HSE06 predicts that BaReO3 (P63/mmc) has a calculated VBM–CBM gap of 2.27 eV. r2SCAN predicts that WCu (#2) has an E_form of 0.06 eV/atom. r2SCAN gives the (110) CoMnTe surface (#216) a vacuum work function of 4.05 eV. r2SCAN predicts that La2YRhO6 (#124) has a volume per atom of 13.7 Å3/atom.